optB86b-vdW run on Ga4Bi3Sb (space group I4mm, no. 107), substitutional Ge on the Bi site (site 2 of 2), 1 in 12 (remark: doubtful: it includes the strain energy of another functional's geometry) finished: substitution energy = 0.36 eV
SevenNet-l3i5 (machine-learned potential) run on ordered Al0.5InGa0.5O3 (space group P-6m2, no. 187), substitutional Zn on the In site, 1 in 6 finished: substitution energy = 1.84 eV
DFT (PBE) run on Al3PAs2 (space group I-4m2, no. 119), substitutional Ga on the Al site (next to 4 As), 1 in 15 finished: substitution energy = 0.31 eV
PET-OMat-S (machine-learned potential) run on ordered Ge0.75Si0.25 (space group R3m, no. 160), substitutional As on the Si site, 1 in 7 finished: substitution energy = 0.17 eV